Computed values

Al1 Sn2 V2 [Cmce, no. 64] was studied in GGA-PBE, where its maximum atom-resolved spin moment equals 0.000 μ_B.